As-doped Si$_3$Ge (P-4m2, 6.25% of Ge sites substituted, 7.5×10²⁰ cm⁻³), atomically ordered alloy, neutral dopants on a regular lattice, r2SCAN cell of the dopant-free crystal, SOC off by LAK on r²SCAN geometries (remark: not checked against measurements; the sampled k-points may miss some valleys) -> electron Fermi energy referenced to the conduction band edge 0.411 eV
native copper oxide modeled as Cu$_2$O(100) with 5.6 bridging OH nm⁻², reaction Ru(EtCp)2 → C14H17Ru* + H* (by C-H scission, and then H2O leaves to the gas; Ru(EtCp)2 = bis(ethylcyclopentadienyl)ruthenium) at a full inhibitor layer of bis(dimethylamino)dimethylsilane (bound by SiMe2(NMe2)2 + H* → SiC4H12N* + C2H7N; 1.4 per nm²), less one molecule per cell,, 1.43 nm² supercell, gas pressure 10 Pa by transition-state theory on HSE06-D3(BJ)//r²SCAN+rVV10 (remark: not checked against measurements; with estimated vibrations) -> E$_a$(from adsorbed state, 250 °C) in the Arrhenius rate law 1.65 eV, log10 of the forward rate constant from the adsorbed state (s⁻¹) at 250 °C -2.3, log k$_b$ (base 10, backward reaction, s⁻¹) at 250 °C 10.8, log10 of the reaction probability at 250 °C -7.8
amorphous SiO$_2$ (4.1 F nm⁻²), etch step (*O)2SiF2 + F(g) → (*O)SiF3 + *O• (F• breaking the Si-O back bond, from the Si side), Si site with initial d(Si–F) = 1.56, 1.58 Å and d(Si–O) = 1.60, 1.61 Å, 1.45 nm² supercell by r²SCAN+rVV10 (remark: one patch of a glass that a learned potential made; one site of one small amorphous model; the surface is metastable, as it has a lower form) -> length of the Si–F bond formed in the reaction, in the product geometry 1.56 Å
gas-phase abstraction Ru(cymene)(chd) + OH → Ru(cyclo[C(CH(CH3)2)CHCHC(CH2)CHCH])(chd) + H2O, chd: 1,3-cyclohexadiene, cymene: p-cymene by ωB97X-D3(BJ) -> Hirshfeld charge of Ru in the first product 0.33 e, newly formed O–H bond distance in product 2 0.96 Å, MBO of the newly formed O–H bond in product 2 1.00, Hirshfeld charge on O in the second product -0.33 e
Ni-substituted polar orthorhombic HfO$_2$ with Ni on 6.25% of cation sites and 3.12% of the O sites vacant to compensate it, cell and ions relaxed to zero stress, single Hf$_{30}$Ni$_2$O$_{62}$ SQS cell by r²SCAN+rVV10 -> mass per unit volume 10.153 g/cm³, effective polar phonon frequency 308 cm⁻¹
amorphous HfO$_2$ surface bearing 6.7 OH groups per nm², full inhibitor layer of HCOOH (bound by HCOOH + OH* → CHO2* + H2O), 1.19 nm² slab cell, inhibitor loading 6.7 molecules/nm² by rev-vdW-DF2//r²SCAN+rVV10 (remark: r2SCAN+rVV10 missed its lab check on layers' densities and losses; one patch of a glass that a learned potential made) -> reaction energy per molecule, averaged over the layer -0.28 eV, ΔE for re-adding the most weakly bound molecule to the layer 0.26 eV
the aqueous oxidation of the Ge-Ge bond of GeH2(GeH3)-GeH3 (a cluster model of germanium) by H2O2 with H3O⁺, 3 further explicit waters, etchant at 1 mol/L, its parts already together, one-step oxidation by B3LYP-D4/C-PCM (remark: this method missed its lab check; ωB97M-V's barriers for Ge and SiGe are far above those from measured etch rates) -> Gibbs energy change at 25 °C on going from the structure at the foot of the ωB97M-V barrier to the one at its top 122.7 kJ mol⁻¹
pentatitanium trisilicide (P6$_3$/mcm), Ag impurity, rich conditions defined by equilibrium with the elemental solids or by vacancy formation energies falling to zero, other intermetallic or compound phases disregarded by DFT (r2SCAN) (remark: this method missed its lab check) -> Q (V_Ti mechanism, equilibrium, Ti-rich, from the most stable site) 6.63 eV, equilibrium activation energy for diffusion by the Ti vacancy mechanism, relative to its most stable site (Si-rich limit) 4.13 eV
Pb-doped SiGe (F-43m, 7.3×10²⁰ cm⁻³, 3.12% of Ge sites substituted), atomically ordered alloy, neutral dopants on a regular lattice, r2SCAN cell of the dopant-free crystal, SOC off by DFT (r2SCAN) (remark: not checked against measurements) -> ΔE$_{VBM}$ (doped minus undoped, host cores aligned) 0.048 eV, spectral weight retained by the valence band edge 97 %, lead character of the valence band edge 3.6 %, dopant-induced CB edge shift (host-core reference) 0.000 eV, CBM spectral weight 98 %, Pb contribution to the conduction band minimum 2.1 %
amorphous In-Ga-Zn oxide (In:Ga:Zn = 4:2:3), O atom (bonded to 2 In and 1 Ga; 2.88 Å from the defect) at an O vacancy holding two H (charge 0; as two H on metals; the missing O was bonded to 3 In; nearest metals In at 2.0 Å, In at 2.2 Å, In at 2.3 Å, Ga at 3.0 Å and Zn at 3.1 Å) by HSE06 on r²SCAN geometries (remark: such values missed their lab check; a learned potential made the glass) -> C_Q (e²qQ/h) of ¹⁷O 4.80 MHz
hydrolysis of the Si–H bond of the silicon cluster model SiH(SiH$_3$)$_2$-H in water, microsolvated by 2 additional waters, in pure water, direct adduct-free channel by PBE0-D3(BJ)/SMD//B3LYP-D4 (remark: this method missed its lab check) -> Gibbs free energy barrier at 25 °C (largest rise from the reactants or any preceding minimum) 130.4 kJ mol⁻¹, per-bond log10 TST rate (rate in s⁻¹) in water alone at T = 25 °C -10.1
F/H-terminated AlN(10$\bar{1}$0) (one F per surface Al, one H per surface N), etch step *Al + *NH + HCl(g) + H2O(g) → *Al-Cl + *NH-H + H2O(g) (HCl splitting its H-Cl bond over Al and NH, with H2O as the proton's relay), 0.93 nm² supercell by HSE06-D3(BJ)//r²SCAN+rVV10 -> E$_{LUMO}$ − E$_{vac}$ of the slab (after the step, any gaseous product desorbed) -3.35 eV
the reaction MoO2(NH2)Cl2* + H* → MoO2(NH2)Cl* + HCl* on Mo/N-terminated β-Mo2N(001) by RPBE//rev-vdW-DF2 (remark: this method puts whole depositions too far uphill) -> ΔE$_{rxn}$ (species adsorbed separately) 0.87 eV
VN (P-6m2), Cu migration by the vacancy mechanism, on N's site, paired with a vacancy of N by optB86b-vdW on r²SCAN geometries (remark: the same calculation in r2SCAN missed its lab check; an upper bound) -> Q at fixed vacancy concentration 2.18 eV
V_O in low-density a-InGaZnO$_4$ (5.24 g/cm³), N = 168 atoms, sample 6 by HSE06 + transition-state theory with r²SCAN prefactors (remark: a learned potential made the glass; not checked against measurements; corrected for the glass's own relaxation) -> lg(D / cm² s⁻¹) at 100 °C for q = +2 -24.6, lg(D / cm² s⁻¹) at 200 °C for q = +2 -19.4, lg(D / cm² s⁻¹) at 300 °C for q = +2 -16.1, lg(D / cm² s⁻¹) at 400 °C for q = +2 -13.8
superlattice of alternating rutile TiO$_2$ and ZrO$_2$ layers in the (110) orientation, 3/1 cation-layer stacking, stress-free, Pm symmetry by r²SCAN+rVV10 (remark: not checked against measurements; the rutile cell can't hold a distortion that may lower it; functionals give different space groups) -> average Ti–ligand bond length 1.952 Å, min. Ti bond length 1.825 Å, Ti effective coordination number 5.4, largest Ti displacement magnitude u$_{max}$ from ideal positions 0.22 Å, average Zr–ligand bond length 2.049 Å, min. Zr bond length 2.016 Å
reaction GeHF$_2$(g) + e⁻ → GeHF(g) + F⁻(g) by r²SCAN-D4//ωB97X-D3(BJ) (remark: not checked against measurements) -> thermochemical threshold at 0 K 0.76 eV
gaseous MoO2(Me-amd)2⁺, doublet, cation of: bis(N,N'-dimethylacetamidinato)dioxomolybdenum by ωB97X-D3(BJ) -> shortest Mo–O bond length (central atom to ligand) 1.664 Å, center-to-ligand d$_{max}$(Mo–O) 1.674 Å, shortest Mo–N bond length (central atom to ligand) 2.026 Å, center-to-ligand d$_{max}$(Mo–N) 2.506 Å, N-Mo-N bond angle (min.) 54 degrees, maximum bond angle θ(N-Mo-N) 143 degrees
Sr2Pd3P3 (Immm), r2SCAN structure, axes a < b < c by HSE06 + Boltzmann transport with a constant mean free path (remark: the same calculation in r2SCAN missed its lab check; so anisotropic that a polycrystal's value can lie far from the mean) -> effective carrier density derived from the magnitude of the averaged Hall coefficient at 295 K 1.21 ×10²² cm⁻³, Hall-effect mobility at 295 K per nm of carrier mean free path 1.77 cm² V⁻¹ s⁻¹
free pair of neutral copper and osmium atoms, lowest electronic state found, relative to the separated-atom limit by scalar-relativistic LDA (remark: not checked against measurements; lacks spin-orbit coupling, which matters here) -> E$_{int}$ at R = 1 Å 148.7 eV, E$_{int}$ at R = 1.1 Å 89.84 eV, E$_{int}$ at R = 1.2 Å 54.29 eV, E$_{int}$ at R = 1.3 Å 32.67 eV, E$_{int}$ at R = 1.4 Å 19.42 eV, E$_{int}$ at R = 1.5 Å 11.25 eV
amorphous In-Ga-Zn oxide (In:Ga:Zn = 1:3:2), O vacancy (charge +1; the missing O was bonded to 3 In and 1 Ga; nearest metals Ga at 1.8 Å, In at 2.4 Å, In at 2.5 Å, In at 2.6 Å and Zn at 3.0 Å) by LAK on r²SCAN geometries (remark: not checked against measurements; a learned potential made the glass; this form is never the stable one in HSE06) -> square root of the second central moment of the full EPR spectrum due to In, Ga and H hyperfine interactions 86.1 mT, standard deviation of the full EPR spectrum due to In, Ga and H hyperfine splittings excluding the largest-contributing nucleus 23.0 mT, spin delocalization (participation ratio, fraction of the ~170-atom cell) 0.041
calcium disilicide (R$\bar{3}$m), substitutional Ca on the Si sublattice paired with a single Si vacancy by DFT (r2SCAN) (remark: this method missed its lab check on diffusion in compounds) -> effective defect formation energy in the stoichiometric compound at 300 °C 2.81 eV
the reaction CH3OH* + Cl* → CH3O* + HCl* on W(110) by r²SCAN+rVV10//rev-vdW-DF2 (remark: not checked against measurements) -> ΔE$_{rxn}$ (species adsorbed separately) 0.97 eV
Ru(0001) slab with an ordered (2×2) overlayer of O adatoms in threefold hcp positions (¼ monolayer), C atom (in C5H5; bonded to H and 2 C, and to Ru of the surface; C-C 1.43 to 1.47 Å, C-surface Ru 2.24 Å; one of 3 alike) of the adsorbed product of the step RuCp2 → Ru(C5H5)* + C5H5*, adsorbate coverage of 0.99 per nm² by PBEsol ΔSCF on r²SCAN+rVV10 geometries (remark: its lab check passed, but had no case like this; the product may have lower forms) -> C 1s XPS peak position on a Fermi-referenced binding-energy scale calibrated with one measured line 284.09 eV